First-principles data

Within HSE06, Al₄Se₅S (P1) is found to have a formation energy of -1.02 eV per atom.
Within MS2, Ga7N3Sb2As2 (P1) (remark: doubtful: it includes the strain energy of another functional's geometry) is found to have a formation energy of -0.11 eV per atom.
Within PBEsol, RbLi₂BiBr₆ (R-3) is found to have an elastic constant C33 of 18.30 GPa, an elastic constant C44 of 4.34 GPa, a highest zone-centre vibration of the computed cell of 257.5 cm⁻¹, a Poisson's ratio (Hill average) of 0.279, a longitudinal speed of sound in a polycrystal of 2.348 km/s and a transverse speed of sound in a polycrystal of 1.300 km/s.
BeAg₂SnTeSe₃ (P1) was studied in r²SCAN+D3(BJ), where its energy of mixing from BeAg2SnSe4 and BeAg2SnTe4 in the I-4 structure equals 7.652 meV/atom.
Within PBEsol, Nb₂PtAl₃ (P6₃/mmc) (in the unit cell of Nb₂NiAl₃) is found to have a density of states within about 0.4 eV of the Fermi level of 0.381 states/eV per atom.
InGaBi₂S₂ (Cm) was studied in rVV10, where its shear modulus (Hill average) equals 10.41 GPa, its Young's modulus (Hill average) equals 26.89 GPa and its Poisson's ratio (Hill average) equals 0.292.
Within PBEsol, K₂CaIBr₃ (Cm) is found to have an electron effective mass of 0.34 electron masses.
Within HSE06, stannite Cu₂CdSnSe₄ (I-42m) (-3.6% biaxial strain parallel to (100)) is found to have a theoretical smallest direct gap of 0.658 eV, an energy relative to the unstrained cell of 13.36 meV/atom and a mean in-plane stress, positive in tension of -2.392 GPa. Experimentally, unstrained Cu2CdSnSe4 (stannite, I-42m) has a band gap of 0.94 eV (direct).